unimolecular gas-phase decomposition of the rearranged InH3(C2H4) monocation to InH2(C2H4) + H⁺ / ωB97M-V//ωB97X-D3(BJ) (remark: not checked against measurements) / dissociation energy at 0 K 8.95 eV
gas-phase dissociation iBu⁺ (rearranged) → Me2C=CH2 + H⁺, parent molecule: isobutyl radical / ωB97M-V//ωB97X-D3(BJ) (remark: not checked against measurements) / dissociation energy at 0 K 8.36 eV
gas-phase dissociation GaMe2(StBu)⁺ → GaMe2⁺ + StBu / ωB97M-V//ωB97X-D3(BJ) (remark: not checked against measurements) / dissociation energy at 0 K 1.40 eV
gas-phase dissociation PdCp(allyl)⁻ (rearranged) → PdCp + allyl⁻ / ωB97M-V//ωB97X-D3(BJ) (remark: not checked against measurements; a structure keeps a stray imaginary mode) / dissociation energy at 0 K 2.80 eV